BaSrZr2O6 (space group Imm2) was studied in PBEsol, where its electron effective mass equals 0.66 electron masses.
HfZrCl8 (space group P2) was studied in r2SCAN (remark: doubtful), where its electron effective mass equals 3.73 electron masses.